{"compound": "ordered Mg₀.₅Zn₀.₅Se", "space_group": "R3m, No. 160", "method": "r2SCAN", "remark": "signs depend on the cell's orientation", "SHG coefficient d22 [pm/V]": -10.7, "SHG coefficient d33 [pm/V]": 8.76, "SHG coefficient d31 [pm/V]": -5.73}
{"compound": "ThK₂SeS₂", "space_group": "C2/m, No. 12", "method": "r²SCAN+rVV10", "K root mean square displacement (1D RMSD) at 0 K [Å]": 0.065, "Th root mean square displacement (1D RMSD) at 0 K [Å]": 0.032, "Se root mean square displacement (1D RMSD) at 0 K [Å]": 0.045, "S root mean square displacement (1D RMSD) at 0 K [Å]": 0.055}
{"compound": "CrMnF₅", "space_group": "C2/c, No. 15", "method": "r²SCAN+U and HSE06", "ε_inf": 2.42, "ionic dielectric constant": 4.83, "n": 1.56, "birefringence magnitude": 0.083, "sub-gap reflectivity R": 0.047, "electronic polarizability αe [Å³ per formula unit]": 6.94}
{"compound": "Mg₂GeSe₄", "space_group": "I4̄2m, No. 121", "method": "r²SCAN+rVV10", "vibrational free energy at 50 K [meV/atom]": 32, "vibrational free energy at 100 K [meV/atom]": 27, "vibrational free energy at 200 K [meV/atom]": 7, "vibrational free energy at 298 K [meV/atom]": -24, "vibrational free energy at 600 K [meV/atom]": -162, "vibrational free energy at 1000 K [meV/atom]": -404}